Relaxed structures from a DFT study of SiMe3(NMe2) adsorbed on bare monoclinic ZrO2(001)

They can include metastable forms and reference structures, such as a clean host or a free molecule. Learned potentials proposed many of the starting structures, and made any amorphous part.

A slab (C5H15NO64SiZr32), relaxed in r2SCAN+rVV10 with the first 24 atoms held:
118
Lattice="10.2553 0 0 0 10.4642 0 0 0 31" pbc="T T F"
O 4.068 3.734 5
O 9.196 3.734 5
O 4.068 8.966 5
O 9.196 8.966 5
O 1.314 1.067 5.239
O 6.441 1.067 5.239
O 1.314 6.299 5.239
O 6.441 6.299 5.239
Zr 2.827 5.001 5.897
Zr 7.954 5.001 5.897
Zr 2.827 10.233 5.897
Zr 7.954 10.233 5.897
Zr 0.121 2.426 6.085
Zr 5.249 2.426 6.085
Zr 0.121 7.658 6.085
Zr 5.249 7.658 6.085
O 1.55 3.726 6.686
O 6.678 3.726 6.686
O 1.55 8.959 6.686
O 6.678 8.959 6.686
O 3.697 1.302 6.989
O 8.825 1.302 6.989
O 3.697 6.534 6.989
O 8.825 6.534 6.989
O 3.965 3.995 7.563
O 9.077 3.988 7.64
O 3.957 9.211 7.598
O 9.08 9.23 7.616
O 6.066 1.578 7.948
O 0.929 1.577 7.973
O 0.922 6.81 7.997
O 6.057 6.82 7.971
Zr 2.514 2.826 8.47
Zr 7.618 2.826 8.517
Zr 2.493 8.072 8.505
Zr 7.623 8.065 8.505
Zr 4.837 0.212 8.793
Zr 9.928 0.246 8.816
Zr 4.8 5.464 8.794
Zr 9.942 5.455 8.85
O 6.387 4.22 9.316
O 1.223 9.424 9.338
O 1.212 4.137 9.361
O 6.372 9.393 9.352
O 3.295 1.309 9.699
O 8.397 1.312 9.72
O 3.24 6.538 9.749
O 8.377 6.551 9.768
O 3.654 3.886 10.094
O 3.595 9.096 10.214
O 8.765 3.911 10.318
O 8.743 9.107 10.253
O 5.717 1.058 10.566
O 0.535 1.067 10.697
O 0.482 6.243 10.715
O 5.619 6.278 10.657
Zr 2.123 4.962 11.135
Zr 7.202 5.041 11.148
Zr 2.078 10.196 11.14
Zr 7.231 10.263 11.166
Zr 4.46 2.424 11.372
Zr 4.32 7.584 11.532
Zr 9.492 7.621 11.517
Zr 9.633 2.47 11.564
O 6.117 3.573 11.922
O 0.767 8.879 12.003
O 5.796 9.031 12.028
O 0.902 3.715 12.145
O 2.976 1.253 12.292
O 8.138 1.305 12.356
O 2.792 6.442 12.414
O 7.933 6.547 12.444
O 3.436 3.871 12.646
O 3.126 9.138 12.885
O 8.239 9.224 12.94
O 5.384 1.501 13.194
O 8.36 4.024 13.218
O 5.184 6.802 13.318
O 0.221 1.693 13.486
O 0.069 6.752 13.497
Zr 2.064 2.634 13.777
Zr 6.595 8.128 13.822
Zr 4.193 0.102 13.939
Zr 6.743 2.835 13.866
Zr 1.577 8.088 13.919
Zr 9.166 0.296 14.054
Zr 3.801 5.369 14.161
Zr 8.84 5.722 14.252
O 5.518 4.198 14.634
O 0.367 9.478 14.734
O 2.966 1.224 14.935
O 2.331 4.189 14.931
O 5.558 9.434 14.852
O 7.869 1.468 14.987
O 2.84 7.003 14.983
O 7.684 7.003 15.095
H 9.818 3.041 15.668
H 7.564 3.223 16.363
H 0.751 4.147 16.396
H 10.225 7.877 16.351
C 10.009 3.725 16.503
N 8.977 4.797 16.498
H 6.847 4.843 16.625
H 1.228 6.633 16.586
C 7.674 4.183 16.874
C 0.401 7.169 17.064
H 9.957 3.134 17.422
H 7.318 7.38 17.424
Si 9.377 6.046 17.775
H 7.649 3.95 17.946
H 0.847 7.775 17.858
C 7.837 6.954 18.282
H 7.141 6.324 18.838
H 8.131 7.775 18.942
H 0.795 4.703 19.058
C 10.068 5.136 19.255
H 9.412 4.343 19.62
H 10.183 5.856 20.069

A slab (C5H15NO64SiZr32), relaxed in r2SCAN+rVV10 with the first 24 atoms held:
118
Lattice="10.2553 0 0 0 10.4642 0 0 0 31" pbc="T T F"
O 4.068 3.734 5
O 9.196 3.734 5
O 4.068 8.966 5
O 9.196 8.966 5
O 1.314 1.067 5.239
O 6.441 1.067 5.239
O 1.314 6.299 5.239
O 6.441 6.299 5.239
Zr 2.827 5.001 5.897
Zr 7.954 5.001 5.897
Zr 2.827 10.233 5.897
Zr 7.954 10.233 5.897
Zr 0.121 2.426 6.085
Zr 5.249 2.426 6.085
Zr 0.121 7.658 6.085
Zr 5.249 7.658 6.085
O 1.55 3.726 6.686
O 6.678 3.726 6.686
O 1.55 8.959 6.686
O 6.678 8.959 6.686
O 3.697 1.302 6.989
O 8.825 1.302 6.989
O 3.697 6.534 6.989
O 8.825 6.534 6.989
O 3.946 3.993 7.627
O 9.081 3.989 7.613
O 3.956 9.22 7.606
O 9.081 9.223 7.61
O 0.93 1.583 7.969
O 6.062 1.581 7.962
O 0.934 6.809 7.971
O 6.057 6.816 7.969
Zr 2.483 2.84 8.512
Zr 7.618 2.838 8.505
Zr 2.493 8.072 8.503
Zr 7.617 8.074 8.501
Zr 4.813 0.235 8.802
Zr 9.934 0.239 8.811
Zr 4.808 5.476 8.817
Zr 9.941 5.465 8.812
O 6.358 4.188 9.336
O 1.23 9.419 9.329
O 6.362 9.42 9.337
O 1.216 4.165 9.364
O 3.276 1.33 9.724
O 8.401 1.333 9.73
O 3.27 6.566 9.74
O 8.405 6.567 9.73
O 8.748 3.901 10.248
O 3.619 9.126 10.232
O 8.739 9.14 10.238
O 3.6 3.9 10.284
O 5.663 1.056 10.63
O 5.657 6.286 10.645
O 0.533 1.056 10.652
O 0.525 6.271 10.651
Zr 2.058 4.978 11.203
Zr 7.2 4.994 11.161
Zr 2.088 10.23 11.154
Zr 7.205 10.236 11.166
Zr 4.401 2.383 11.482
Zr 9.554 2.415 11.49
Zr 4.381 7.617 11.485
Zr 9.521 7.635 11.464
O 5.959 3.65 12
O 0.815 8.904 11.995
O 5.932 8.903 12.01
O 0.85 3.638 12.078
O 2.967 1.207 12.353
O 8.094 1.248 12.365
O 2.934 6.437 12.389
O 8.033 6.496 12.363
O 3.195 9.125 12.945
O 8.336 3.938 12.963
O 8.31 9.17 12.967
O 3.178 3.902 13.113
O 5.365 1.508 13.281
O 5.315 6.741 13.311
O 0.179 6.779 13.277
O 0.221 1.542 13.362
Zr 6.793 2.812 13.867
Zr 6.758 8.041 13.879
Zr 1.625 8.055 13.872
Zr 4.097 0.193 14.026
Zr 9.185 0.23 14.071
Zr 1.599 2.829 14.059
Zr 4.043 5.468 14.135
Zr 9.142 5.513 14.056
O 5.684 4.207 14.714
O 0.415 4.314 14.711
O 0.425 9.391 14.733
O 5.588 9.392 14.755
O 2.88 1.403 14.976
O 7.947 1.489 14.987
O 2.827 6.828 14.979
O 7.934 6.785 15
H 3.692 3.569 15.822
H 2.394 4.831 16.164
H 9.114 2.962 16.606
C 3.167 4.171 16.575
H 1.282 0.337 16.7
H 9.814 0.767 16.715
N 0.864 2.4 16.899
H 10.179 4.28 17.129
H 3.912 4.784 17.089
C 0.539 0.99 17.151
H 3.705 0.924 17.285
C 9.952 3.223 17.257
Si 2.34 2.947 17.73
H 0.446 0.761 18.223
C 3.473 1.535 18.155
H 9.644 3.052 18.297
H 4.411 1.936 18.55
H 3.043 0.893 18.927
H 1.348 4.756 19.157
C 1.911 3.836 19.32
H 2.835 4.102 19.84
H 1.33 3.202 19.994
